CuAuO2 [P21/c], temperature: 600, bands: hse06, carriers: electrons, doping: 19; phonons at Γ and the response to a field (r²SCAN+U); static permittivity, as AMSET was given it 14.8; polar phonon's effective energy 22 meV
ordered Mg0.5Hg0.5SnP2 [I-4]; phonons at Γ and the response to a field (r²SCAN+rVV10); static permittivity, as AMSET was given it 13.8; polar phonon's effective energy 29 meV
Ge3O3N2 [Cmc21], temperature: 300, bands: hse06, carriers: electrons, doping: 19; phonons at Γ and the response to a field (r²SCAN); static permittivity, as AMSET was given it 6.6; polar phonon's effective energy 60 meV
galena (lead(II) sulfide), temperature: 300, bands: hse06, carriers: holes, doping: 19; phonons at Γ and the response to a field (r²SCAN+rVV10); static permittivity, as AMSET was given it 193.7; polar phonon's effective energy 28 meV